Simulation summary

GFN1-xTB (tight binding) predicts that Al3GaP2As2 (Pm) has a ΔH_mix relative to Al2PAs (Pmc21) and Ga2PAs (Pmc21) of -29.25 meV/atom. LDA gives Al1 As1 Ga1 P1 (Pmc21) a ΔH_mix relative to Al2PAs (Pmc21) and Ga2PAs (Pmc21) of 4.164 meV/atom.